Formula  System  Method  Remark  Result
(100) silicon with a 2×1 dimer reconstruction and every dimer atom singly H-terminated  etch step (*Si)2(*SiH)SiBr + Br2(g) → (*Si)(*SiH)SiBr2 + *SiBr (Br2 breaking the Si-Si back bond), in-plane cell area of 1.18 nm²  r2SCAN+rVV10  -  dipole moment change Δμ_z per cell (z pointing out of the surface, after minus before the step, any volatile product removed) -0.10 e Å
Si0.5Ge0.5(100)-(2×1), with one Cl on each dimer atom  etch step (*Si)SiCl3 + *Ge-Cl → *Si-*Ge + SiCl4(g), where the two that stay were already bonded before the step (SiCl4 leaving, with a neighbour's Cl; once the site has reacted with 2 HCl), at the Si that starts bonded to Cl at 2.04, Cl at 2.04, Cl at 2.04 and Si at 2.38 Å, whose 2.38 Å bond breaks, 1.22 nm² cell  r2SCAN+rVV10  includes the strain of a crowded layer; one random arrangement of the alloy  transition-state shift in the cell's outward dipole moment, referenced to the surface before the step 0.22 e Å; net charge on the reacting Ge atom at the transition state from Hirshfeld population analysis 0.07 e; net charge on the reacting Cl atom at the transition state from Hirshfeld population analysis 0.01 e
α-cristobalite SiO2(101) surface with 4.9 single silanol groups/nm²  reaction B-O-H* + SiCl4 → B-O-SiCl3* + HCl (next cycle's ligand exchange; following O-H* + BCl3 → O-BCl2* + HCl and then O-BCl2* + H2O → O-BCl(OH)* + HCl and then O-BCl(OH)* + H2O → O-B(OH)2* + HCl; the grafted B is bonded to one O of the surface), simulation cell of area 1.63 nm²  r2SCAN+rVV10  -  change in slab dipole per cell along the outward normal from before to after the step, once any volatile product has left 0.23 e Å